{"compound": "monoclinic Bi5Sb2O12", "space_group": "#12", "method": "r²SCAN", "absorption of a small sphere in water (400 to 700 nm) [μm²/μm³]": 3.3, "absorption of a small sphere in water (700 to 1350 nm) [μm²/μm³]": 6.9}
{"compound": "CrI3", "space_group": "C2/m", "method": "r2SCAN+U+rVV10", "net magnetic moment [μB per atom]": 0.75, "observed": "CrI3 (phase not stated): saturation moment per atom 0.775 μB (approximate)"}
{"compound": "tetragonal intermetallic Fe3RuAl4", "space_group": "#123", "method": "r²SCAN", "log moment slope with log volume": 1.49, "hydrostatic bulk modulus [GPa]": 147}
{"compound": "triclinic lutetium yttrium oxide (Lu3Y5O12)", "space_group": "#1", "method": "r²SCAN", "shear modulus [GPa]": 69.1, "Young's modulus [GPa]": 180, "Poisson ratio": 0.31, "density [g/cm³]": 6.64, "hydrostatic bulk modulus [GPa]": 155, "universal anisotropy index": 0.10}
{"compound": "monoclinic intermetallic Mg2Cu2Zn", "space_group": "#15", "method": "r²SCAN", "theoretical band gap [eV]": 0.00}
{"compound": "α-magnesium pyrovanadate", "method": "r2SCAN + spin-orbit coupling", "r2SCAN gap with the coupling [eV]": 3.56}
{"compound": "tetragonal barium yttrium niobate", "space_group": "#87", "method": "r2SCAN shifted to the HSE06 gap", "refractive index at long wavelengths": 2.05, "electronic permittivity": 4.22, "refractive index at 589 nm": 2.10, "birefringence at long wavelengths": 0.007, "birefringence at 589 nm": 0.008, "Abbe number": 31}
{"compound": "C14H8N6S2", "space_group": "P-1", "method": "r2SCAN+rVV10", "formation energy [eV per atom]": 0.11}